DFT results

rev-vdW-DF2 run on a-SiO2 surface at a coverage of 4.1 OH/nm², band of the bend of SiH bonded to two Cl and O (mixed with the skeletal bend at SiH bonded to two Cl and O; the higher in wavenumber of 2 such; one mode per cell) at the reacting site before the step O-SiHCl2* + H2O → O-SiHCl(OH)* + HCl (earlier: SiHCl3 binds at O-H and loses Cl as HCl), 1.5 nm² cell (remark: such values missed their lab check in r2SCAN+rVV10; one small patch, and a learned potential made the glass) finished: harmonic vibrational wavenumber ν̃ = 813 1/cm
r2SCAN+rVV10 run on Si(001)-(2×1) surface terminated with hydrogen except at the reaction site, band of the symmetric B-H stretch of BH2 bonded to Ge and Si (one mode per cell) at the reacting site after the step BH3(g) → BH2* + H* (at the two atoms of one dimer (bare Si and bare Ge)), 2.4 nm² cell (remark: the product may have lower forms) finished: harmonic vibrational wavenumber ν̃ = 2473 1/cm, ν_anh (Morse estimate) = 2370 1/cm, harmonic wavenumber after deuteration (H → D) = 1787 1/cm